Computed values

[DFT (PBEsol)] Ag2CuSn (P3m1), at 5 GPa (remark: doubtful): density of states within about 0.2 eV of the Fermi level = 0.301 states/eV per atom
[revPBE] RuNi₇Si₄ (No. 164) (remark: doubtful: the average over energy may be far from the value at the Fermi level itself, and can even change the other way): density of states within about 0.4 eV of the Fermi level = 0.572 states/eV per atom